At the DFT-PBEsol level, rhombohedral RuCo$_{3}$GeSi$_{3}$ [R3] (ε$_{biax}$ = +1.5% in the (0001) plane, all other strains zero) shows a mean nearest-neighbour (NN) spacing of 2.336 Å, a shortest bond length from Si to its first coordination sphere of 2.322 Å and a largest Si–ligand distance in the first coordination shell of 2.906 Å.
According to PBE+D3(BJ), monoclinic NbW$_{3}$S$_{7}$Se [Cm] (+2% uniaxial deformation along [100], cell otherwise fixed) has a mean nearest-neighbour (NN) spacing of 2.425 Å, a shortest bond length from W to its first coordination sphere of 2.408 Å and a largest W–ligand distance in the first coordination shell of 2.544 Å.
At the DFT (r2SCAN) level, a nanosheet of silicon phosphide (both in-plane lattice constants changed by -1%) shows a mean nearest-neighbour (NN) spacing of 2.254 Å, a geometric thickness (center to center of the outermost atoms) of 4.710 Å, a shortest bond length from Si to its first coordination sphere of 2.251 Å and a largest Si–ligand distance in the first coordination shell of 2.348 Å.
According to DFT-PBE, tetragonal BaSrNb$_{2}$O$_{6}$ [P4/mmm] (ε$_{biax}$ = +3% in the (100) plane, all other strains zero) has a mean nearest-neighbour (NN) spacing of 2.245 Å, a shortest bond length from O to its first coordination sphere of 2.049 Å and a largest O–ligand distance in the first coordination shell of 2.141 Å.
At the DFT-PBEsol level, cubic strontium titanate (shear strain of +1.5% between the [110] and [001] directions) shows a mean nearest-neighbour (NN) spacing of 2.106 Å, a shortest bond length from Sr to its first coordination sphere of 2.740 Å and a largest Sr–ligand distance in the first coordination shell of 2.769 Å.
According to rev-vdW-DF2, orthorhombic Ge$_{2}$NBr [Pmn2$_{1}$] (lattice fixed to that of Ge$_{2}$NCl) has a mean nearest-neighbour (NN) spacing of 2.172 Å and a mean bond length between the Br site and its 2 nearest neighbours of 2.649 Å.
According to DFT (r2SCAN), orthorhombic HfZrGe$_{2}$O$_{8}$ [C222] (lattice fixed to that of HfZrTi$_{2}$O$_{8}$) has a mean nearest-neighbour (NN) spacing of 1.945 Å and a mean bond length between the Ge site and its 6 nearest neighbours of 1.950 Å.
According to r²SCAN+D3(BJ), monoclinic TaWS$_{2}$Te$_{2}$ [Cm] (+3% uniaxial deformation along [010], cell otherwise fixed) has a mean nearest-neighbour (NN) spacing of 2.537 Å, a shortest bond length from W to its first coordination sphere of 2.421 Å and a largest W–ligand distance in the first coordination shell of 2.747 Å.
According to DFT-PBEsol, orthorhombic cobalt disilicide [Cmce] (lattice fixed to that of CoGe$_{2}$) has a mean nearest-neighbour (NN) spacing of 2.436 Å and a mean radius of the first coordination shell around the silicon site of 2.640 Å.
According to DFT-PBE, monoclinic Ti$_{3}$PtSi$_{4}$ [Pm] (ε$_{biax}$ = +1.5% in the (010) plane, all other strains zero) has a mean nearest-neighbour (NN) spacing of 2.503 Å, a shortest bond length from Pt to its first coordination sphere of 2.471 Å and a largest Pt–ligand distance in the first coordination shell of 2.931 Å.
According to DFT (r2SCAN), In3Al3N4As2 [P3m1] (+1.5% biaxial strain in the (0001) plane, other dimensions held) has a mean nearest-neighbour (NN) spacing of 2.127 Å, a shortest bond length from As to its first coordination sphere of 2.355 Å and a largest As–ligand distance in the first coordination shell of 2.668 Å.
According to DFT-PBEsol, LaGeAlTiO6 [F-43m] (on the lattice of LaSnAlTiO6) has a mean nearest-neighbour (NN) spacing of 2.061 Å and a mean bond length between the Ge site and its 12 nearest neighbours of 2.711 Å.
According to DFT-PBE, orthorhombic BaFe$_{2}$S$_{3}$ [Cmcm] (+1.5% uniaxial deformation along [100], cell otherwise fixed) (remark: doubtful) has a mean nearest-neighbour (NN) spacing of 2.359 Å, a shortest bond length from Fe to its first coordination sphere of 2.173 Å and a largest Fe–ligand distance in the first coordination shell of 2.176 Å.
At the DFT-PBEsol level, orthorhombic yttrium oxychloride [Cmme] (lattice fixed to that of NdOCl) shows a mean nearest-neighbour (NN) spacing of 2.544 Å and a mean bond length between the Y site and its 4 nearest neighbours of 2.256 Å.
According to DFT (r2SCAN), trigonal Ba$_{3}$O$_{2}$Se [P$\bar{3}$m1] (lattice fixed to that of Sr$_{3}$O$_{2}$Se) has a mean nearest-neighbour (NN) spacing of 2.713 Å and a mean bond length between the Ba site and its 6 nearest neighbours of 2.777 Å.
According to PBE+D3(BJ), trigonal In$_{3}$GaSe$_{3}$S [P3m1] (ε$_{biax}$ = +1% in the (0001) plane, all other strains zero) has a mean nearest-neighbour (NN) spacing of 2.597 Å, a shortest bond length from In to its first coordination sphere of 2.556 Å and a largest In–ligand distance in the first coordination shell of 2.792 Å.